[LAK] LaMgAg (P-62m), r2SCAN lattice parameters and atomic positions: resistivity–mean free path product for transport along a, constant-λ approximation = 22.2 ×10⁻¹⁶ Ω m², c-axis ρ₀λ figure of merit in the constant-mean-free-path approximation = 10.9 ×10⁻¹⁶ Ω m², ρλ product (constant mean free path, from the direction-averaged conductivity) = 16.5 ×10⁻¹⁶ Ω m²
[r²SCAN+rVV10//rev-vdW-DF2] elementary step RuCl2(CO)2* → RuCl2(CO)* + CO* on Ru(0001) at an I precoverage of 4.9 nm⁻², surface cell area 1.02 nm² (remark: the same calculation in rev-vdW-DF2 missed its lab check on clean surfaces' barriers; the barrier may be too low, as DFT didn't follow the whole path; it binds differently on the clean surface): change in apparent activation energy relative to the clean surface, both measured from the gas phase = 2.63 eV
[harmonic transition-state theory on rev-vdW-DF2] scission of surface-bound SiH2OH into surface-bound SiH2 and OH on W(110) (remark: this method missed its lab check on barriers): log₁₀ of the forward rate constant kf (s⁻¹) at 200 °C = 6.1, log₁₀ of the forward rate constant kf (s⁻¹) at 300 °C = 7.2, log₁₀ of the forward rate constant kf (s⁻¹) at 400 °C = 7.9, log10 of the reverse rate coefficient in s⁻¹ per surface site at 300 °C, for unit coverages of the reacting species = 5.3
[r²SCAN ΔSCF] InGaZnO4 (amorphous, quench rate = 3 K/ps), Zn atom (neighbours O at 1.87, 1.95, 2.02 and 2.13 Å; nearest metal Ga at 2.71 Å), pristine, quenched model 2 (remark: not checked against measurements; a learned potential made the glass): Zn 2p core-level binding energy shift relative to the Zn average in the defect-free film = 0.38 eV
[optB88-vdW//rev-vdW-DF2] layer of adsorbed N(CH3)2 on the Si-terminated PtSi(011) slab (axes labelled so that b < a < c), surface cell area 1.58 nm² (remark: not checked against measurements; the surface itself rearranges; a forced packing, past saturation): ΔEf per adsorbate at θ = 6.3 nm⁻² (ref. CH4(g), NH3(g), H2(g)) = 1.19 eV, ΔEf per adsorbate at θ = 7.6 nm⁻² (ref. CH4(g), NH3(g), H2(g)) = 1.96 eV
[HSE06 hybrid DFT] α-Al2O3, point defect Cr_{Al}, lowest formation energy configuration for each q (remark: the supercell may bias an open shell's anisotropy; not checked against measurements): lowest eigenvalue of the elastic dipole tensor in charge state +1, with the Fermi level at the VBM (positive for lattice expansion) = 0.2 eV, intermediate principal component of the defect elastic dipole in charge state +1, Fermi energy at the valence-band maximum, positive for a defect that expands the host = 0.2 eV, maximum eigenvalue of the elastic dipole tensor Pij for q = +1 and EF = E_VBM (positive = expansive) = 8.1 eV
[r2SCAN meta-GGA] non-crystalline Ga2O3, O atom (bonded to 3 Ga; 2.82 Å from the defect) (the higher in coupling of 2 such) at an O vacancy (charge 0; the missing O was bonded to 3 Ga; nearest metals Ga at 1.4 Å, Ga at 1.6 Å, Ga at 2.1 Å, Ga at 3.0 Å and Ga at 3.4 Å) (remark: such values missed their lab check; a learned potential made the glass): ¹⁷O C_Q = 5.85 MHz, ηQ = 0.41
[RPBE on r²SCAN geometries] NiAl (Pm-3m), Ta migration by the vacancy mechanism, on Ni's site, paired with a vacancy of Ni, rich limits set by the pure elements or spontaneous vacancies, ignoring other compounds (remark: the same calculation in r2SCAN missed its lab check; an upper bound; diffusion in real samples may be far faster): Q with thermal equilibrium vacancies (Ni-rich limit) = 3.28 eV, Q with thermal equilibrium vacancies (Al-rich limit) = 2.24 eV
[r²SCAN ΔSCF on r²SCAN+rVV10 geometries] adsorbate-free Cu(111), I atom (bonded to C, and to 2 Cu of the surface) of intact adsorbed CH3I, areal coverage of 1.14 per square nanometer (remark: its lab check passed, but had no case like this): I 3d5/2 BE (vs. EF, one-point calibration to experiment) = 620.57 eV
[ωB97X-D3(BJ)] gaseous Ru(dmae)2⁻, doublet, anion of: bis(2-dimethylaminoethoxo)ruthenium: zero-point vibrational energy (ZPVE) = 7.868 eV
[BEEF-vdW on rescaled rev-vdW-DF2 geometries] Si-terminated NbSi2(10-12) slab with Al substituted at one Si site 1.9 Å below the surface (remark: the same calculation in rev-vdW-DF2 missed its lab check on pure metals): substitutional energy of Al at the Si site (μ_Al and μ_Si from the pure solids) = 0.57 eV, ΔE_seg (this site minus the equivalent site at 4.1 Å depth) = 0.22 eV
[transition-state theory on rev-vdW-DF2//r²SCAN+rVV10 (no better than guessing on published processes)] clean Cu(111) compared with amorphous HfO2 with an OH density of 6.7 nm⁻², initial uptake of HfCl4 after the inhibitor pyridine (100 Pa; a layer with a one-molecule gap in each cell wherever it stays), precursor supplied at 10 Pa (remark: this method missed its lab check on sticking probabilities; first steps on ideal surfaces, not a film's selectivity; one patch of a glass that a learned potential made; the limits are for a further step that takes 1 s or no time; this approach missed its lab check on selectivity; uptake on Cu(111) is rough; uptake on HfO2 may be too high): lower bound on the base-10 logarithm of the uptake rate on Cu(111) relative to HfO2 at 150 °C = -8.8, lower bound on the base-10 logarithm of the uptake rate on Cu(111) relative to HfO2 at 250 °C = -10.2, lower bound on the base-10 logarithm of the uptake rate on Cu(111) relative to HfO2 at 350 °C = -11.1, upper limit of log10(R_Cu(111)/R_HfO2) for uptake at 150 °C = 0.0, upper limit of log10(R_Cu(111)/R_HfO2) for uptake at 250 °C = 0.0, upper limit of log10(R_Cu(111)/R_HfO2) for uptake at 350 °C = -0.1